RPBE//rev-vdW-DF2 predicts that BHCl* dissociation to BCl* + H* at the (111) surface of copper (remark: not checked against measurements) has a reaction energy relative to isolated adsorbed species, without coadsorbate interactions of -0.07 eV.

r²SCAN+rVV10//rev-vdW-DF2 predicts that the reaction Co(iPr-amd)* → Co(CH3CH(CH2)NC(CH3)NCH(CH3)CH3)* + H* on Co(0001) (iPr-amd: N,N'-diisopropylacetamidinate) (remark: this method puts whole depositions too far uphill; its magnetic state may differ from rev-vdW-DF2's) has a reaction energy relative to isolated adsorbed species, without coadsorbate interactions of -0.21 eV.

r²SCAN+rVV10//rev-vdW-DF2 gives cyclo[CH(O)CHCHCHCHCH]* → cyclo[CCHCH(O)CHCHCH]* + H* on Ru(0001) (remark: not checked against measurements) a reaction energy relative to isolated adsorbed species, without coadsorbate interactions of 0.29 eV.

RPBE//rev-vdW-DF2 gives the surface reaction CH2CCCHCH2CHC_ads → CCHCH2CHC_ads + CH2C_ads over Ir(111) (remark: not checked against measurements) a reaction energy relative to isolated adsorbed species, without coadsorbate interactions of -1.00 eV.